{"compound": "SiC", "space_group": "F-43m", "system": "glide on (111) with slip vector 1/2[1-10], shuffle set, 2% biaxial tensile strain in the slip plane", "method": "HSE06 on r2SCAN geometries", "remark": "not checked against measurements", "unstable stacking energy, atoms relaxed laterally as well as along the fault normal [mJ/m²]": 3926}
{"compound": "the gas-phase dissociative electron attachment e⁻ + i-C3F7CN → i-C3F7 + CN⁻", "system": "parent molecule: heptafluoroisobutyronitrile", "method": "PBE0-D3(BJ)//ωB97X-D3(BJ)", "remark": "not checked against measurements", "E_th (thermochemical, 0 K) [eV]": 0.79}